DFT results

| compound | system | theory | remark | initial-state contribution to the O 1s binding energy shift from the average over O atoms in the defect-free film [eV] | defect-induced initial-state shift in the O 1s binding energy of the same atom [eV] |
|---|---|---|---|---|---|
| amorphous oxide with a metal composition of In:Ga:Zn = 3:2:1 | O atom (neighbours Ga at 1.91 Å (which has 3 O), In at 2.20 Å (6 O), In at 2.25 Å (6 O), In at 2.27 Å (6 O); 2.53 Å from the defect) at an O vacancy with one H 2.0 Å away (charge -1; as H on metal; the missing O was bonded to 3 In and 1 Ga; the metals nearest to the vacant site are Ga at 1.8 Å, In at 1.8 Å, In at 2.2 Å, In at 2.4 Å and Ga at 3.8 Å) | DFT-r2SCAN | not checked against measurements; a learned potential made the glass; it may ionize in a larger cell; metals trap two of the electrons, and in HSE06 such forms are almost never as stable as charge +1; without the cell's charged background, about 0.2 eV higher per unit of positive charge; with the core hole its sign may differ | 0.04 | -0.38 |
| amorphous InGaZnO4 of low density (5.53 g/cm³) | O atom (bonded to 2 In and 1 Zn; 3.16 Å from the defect) at an O vacancy holding one H (charge -1; as H on metal; the missing O was bonded to 3 In and 1 Zn; nearest metals Zn at 2.1 Å, In at 2.3 Å, In at 2.5 Å, In at 2.5 Å and In at 2.8 Å) | DFT-r2SCAN | not checked against measurements; a learned potential made the glass; it may ionize in a larger cell; metals trap two of the electrons, and in HSE06 such forms are almost never as stable as charge +1; without the cell's charged background, about 0.2 eV higher per unit of positive charge; with the core hole its sign may differ | -0.31 | -0.12 |
| amorphous In-Ga-Zn oxide (In:Ga:Zn = 1:3:2) | O atom (bonded to 1 In, 2 Ga and 1 Zn; to 1 In, 1 Ga and 1 Zn without the defect; 3.24 Å from the defect) at interstitial H (charge -1; as a hydroxyl; nearest metals Ga at 2.5 Å, Zn at 2.5 Å, Zn at 2.6 Å, Ga at 2.7 Å and In at 2.9 Å) | DFT-r2SCAN | not checked against measurements; a learned potential made the glass; metals trap two of the electrons, and in HSE06 such forms are almost never as stable as charge +1; includes a lasting rearrangement of the glass; without the cell's charged background, about 0.2 eV higher per unit of positive charge; with the core hole its sign may differ | 0.05 | -0.05 |
| amorphous oxide with a metal composition of In:Ga:Zn = 4:1:1 | O atom (bonded to 3 In and 1 Zn; 2.51 Å from the defect) at an O vacancy with one H 2.9 Å away (charge -1; as H on metal; the missing O was bonded to 3 In and 1 Zn; the metals nearest to the vacant site are In at 1.9 Å, In at 2.1 Å, Zn at 2.2 Å, In at 2.2 Å and In at 3.6 Å) | DFT-r2SCAN | not checked against measurements; a learned potential made the glass; it may ionize in a larger cell; metals trap two of the electrons, and in HSE06 such forms are almost never as stable as charge +1; without the cell's charged background, about 0.2 eV higher per unit of positive charge; with the core hole its sign may differ | 0.12 | 0.28 |
| amorphous oxide with a metal composition of In:Ga:Zn = 2:1:3 | O atom (bonded to 1 In and 3 Zn; 3.32 Å from the defect) at interstitial H (charge +1; as a hydroxyl; nearest metals Ga at 2.5 Å, In at 2.5 Å, Ga at 2.8 Å, Zn at 2.9 Å and In at 2.9 Å) | DFT-r2SCAN | not checked against measurements; a learned potential made the glass; without the cell's charged background, about 0.2 eV higher per unit of positive charge; with the core hole its sign may differ | 0.23 | 0.15 |
| amorphous Ga-Zn oxide (Ga:Zn = 1:1) | O atom (bonded to 2 Ga and 2 Zn; 2.77 Å from the defect) at an O vacancy with one H 4.0 Å away (charge -1; as H on metal; the missing O was bonded to 2 Ga and 2 Zn; the metals nearest to the vacant site are Ga at 1.3 Å, Zn at 1.8 Å, Zn at 2.1 Å, Zn at 3.2 Å and Zn at 3.4 Å) | DFT-r2SCAN | not checked against measurements; a learned potential made the glass; metals trap two of the electrons; without the cell's charged background, about 0.2 eV higher per unit of positive charge; with the core hole its sign may differ | 0.29 | 0.15 |
| a-Ga₂O₃ | O atom (bonded to 3 Ga; 3.38 Å from the defect) at an O vacancy with one H 3.0 Å away (charge -1; as H on metal; the missing O was bonded to 3 Ga; the metals nearest to the vacant site are Ga at 1.5 Å, Ga at 1.8 Å, Ga at 2.3 Å, Ga at 3.2 Å and Ga at 3.5 Å) | DFT-r2SCAN | not checked against measurements; a learned potential made the glass; metals trap two of the electrons; without the cell's charged background, about 0.2 eV higher per unit of positive charge; with the core hole its sign may differ | 0.12 | -0.27 |
| amorphous Ga-Zn oxide (Ga:Zn = 2:1) | O atom (neighbours Ga at 1.84 Å (which has 4 O), Ga at 1.85 Å (4 O), Ga at 2.10 Å (4 O); 2.41 Å from the defect) at interstitial H (charge -1; as H on metal; nearest metals Ga at 1.6 Å, Zn at 1.8 Å, Ga at 2.9 Å, Ga at 3.2 Å and Zn at 3.2 Å) | DFT-r2SCAN | not checked against measurements; a learned potential made the glass; usually not the lowest form at this charge; without the cell's charged background, about 0.2 eV higher per unit of positive charge; with the core hole its sign may differ | -0.21 | -0.91 |
| amorphous In-Zn oxide (In:Zn = 5:1) | O atom (bonded to 3 In and 1 Zn; 3.37 Å from the defect) at an O vacancy holding two H (charge +2; as one H on metal and a hydroxyl; the missing O was bonded to 3 In; nearest metals In at 2.0 Å, In at 2.1 Å, In at 2.3 Å, Zn at 3.4 Å and In at 3.6 Å) | DFT-r2SCAN | not checked against measurements; a learned potential made the glass; without the cell's charged background, about 0.2 eV higher per unit of positive charge; with the core hole its sign may differ | 0.16 | 0.12 |
| amorphous indium-zinc oxide (2:1 In:Zn) | O atom (bonded to 3 In and 1 Zn; 3.48 Å from the defect) at interstitial H (charge -1; as a hydroxyl; nearest metals Zn at 2.4 Å, Zn at 2.6 Å, In at 2.7 Å, In at 2.8 Å and In at 2.8 Å) | DFT-r2SCAN | not checked against measurements; a learned potential made the glass; it may ionize in a larger cell; metals trap two of the electrons, and in HSE06 such forms are almost never as stable as charge +1; without the cell's charged background, about 0.2 eV higher per unit of positive charge; with the core hole its sign may differ | 0.17 | 0.44 |
| amorphous indium-gallium oxide (1:5 In:Ga) | O atom (bonded to 3 Ga; 2.93 Å from the defect) at an O vacancy holding one H (charge +1; as H on metal; the missing O was bonded to 3 Ga; nearest metals Ga at 1.9 Å, Ga at 2.2 Å, Ga at 2.5 Å, Ga at 3.4 Å and Ga at 3.4 Å) | DFT-r2SCAN | not checked against measurements; a learned potential made the glass; includes a lasting rearrangement of the glass; without the cell's charged background, about 0.2 eV higher per unit of positive charge; with the core hole its sign may differ | -0.67 | 0.08 |
| amorphous In-Ga-Zn oxide (In:Ga:Zn = 5:1:3) | O atom (bonded to 3 In and 1 Zn; 2.77 Å from the defect) at two interstitial H from a split H2 (charge 0; as one H on metal and a hydroxyl; the metals nearest to either H are Zn at 1.7 Å, Zn at 2.0 Å, In at 2.5 Å, In at 2.6 Å and In at 2.6 Å) | DFT-r2SCAN | not checked against measurements; a learned potential made the glass; with the core hole its sign may differ | 0.21 | -0.08 |
| amorphous In-Ga-Zn oxide (In:Ga:Zn = 5:1:6) | O atom (bonded to 3 In and 1 Ga; 3.06 Å from the defect) at an O vacancy with one H 2.1 Å away (charge -1; as H on metal; the missing O was bonded to 2 In and 2 Zn; the metals nearest to the vacant site are In at 1.4 Å, Zn at 2.2 Å, Zn at 2.6 Å, Zn at 2.7 Å and In at 2.7 Å) | DFT-r2SCAN | not checked against measurements; a learned potential made the glass; the structure isn't a minimum in HSE06; it may ionize in a larger cell; metals trap two of the electrons, and in HSE06 such forms are almost never as stable as charge +1; without the cell's charged background, about 0.2 eV higher per unit of positive charge; with the core hole its sign may differ | 0.09 | 0.01 |
| amorphous oxide with a metal composition of In:Ga:Zn = 2:1:2 | O atom (bonded to 2 Ga and 2 Zn; 3.31 Å from the defect) at an O vacancy holding two H (charge +2; as one H on metal and a hydroxyl; the missing O was bonded to 2 In and 1 Zn; nearest metals In at 1.8 Å, Zn at 2.5 Å, Zn at 2.7 Å, In at 2.8 Å and Zn at 3.2 Å) | DFT-r2SCAN | not checked against measurements; a learned potential made the glass; the structure isn't a minimum in HSE06; includes a lasting rearrangement of the glass; without the cell's charged background, about 0.2 eV higher per unit of positive charge; with the core hole its sign may differ | 0.56 | 0.21 |
| amorphous indium-zinc oxide (1:5 In:Zn) | O atom (bonded to 1 In and 3 Zn; 3.51 Å from the defect) at interstitial H (charge -1; as a hydroxyl; nearest metals Zn at 2.5 Å, Zn at 2.6 Å, Zn at 2.6 Å, Zn at 2.7 Å and In at 2.7 Å) | DFT-r2SCAN | not checked against measurements; a learned potential made the glass; it may ionize in a larger cell; metals trap two of the electrons, and in HSE06 such forms are almost never as stable as charge +1; includes a lasting rearrangement of the glass; without the cell's charged background, about 0.2 eV higher per unit of positive charge; with the core hole its sign may differ | 0.01 | -0.01 |
| amorphous indium-gallium oxide (3:1 In:Ga) | O atom (bonded to 1 In and 2 Ga; 3.21 Å from the defect) at an O vacancy (charge 0; the missing O was bonded to 3 In; nearest metals In at 1.6 Å, In at 2.2 Å, In at 2.6 Å, In at 2.8 Å and Ga at 3.0 Å) | DFT-r2SCAN | not checked against measurements; a learned potential made the glass; with the core hole its sign may differ | 0.33 | -0.28 |
| amorphous indium-gallium oxide (1:2 In:Ga) | O atom (bonded to 2 In and 1 Ga; 3.13 Å from the defect) at an O vacancy holding two H (charge +2; as one H on metal and a hydroxyl; the missing O was bonded to 3 Ga; nearest metals Ga at 2.0 Å, Ga at 2.1 Å, Ga at 2.3 Å, Ga at 2.8 Å and Ga at 3.1 Å) | DFT-r2SCAN | not checked against measurements; a learned potential made the glass; without the cell's charged background, about 0.2 eV higher per unit of positive charge; with the core hole its sign may differ | -0.07 | 0.06 |